Calculated properties

[HSE] Al3PAsSb in C222: ΔHf = -0.5 eV per atom
[r2SCAN+D3(BJ)-ATM] Y3Zn2Al3 in Cmcm: ΔHf = -0.5 eV per atom